Simulation summary

Compound; Symmetry; Method; Root mean square atomic displacement (Se, ∥ c, 298 K) [Å]; rms displacement of Se perpendicular to c at 298 K [Å]
copper iron indium selenide CuFe2InSe4; I-42m; r2SCAN meta-GGA; 0.108; 0.108